| Compound | Symmetry | System | Functional | Remark | Computed direct gap E_g,dir [eV] |
|---|---|---|---|---|---|
| LiTaTeO6 | Imma, no. 74 | in the unit cell of LiBiTeO6 | HSE06@PBE | - | 4.530 |
| SnGeSTe | Cm | - | WC | - | 0.416 |
| GeSb2Se4 | - | two-dimensional (2D) nanosheet | DFT (LDA) | doubtful: the gap is so narrow that the bands may be crossed or inverted | 0.434 |
| Pb2ZrHfO6 | P4mm, no. 99 | - | HSE06@PBE | - | 3.713 |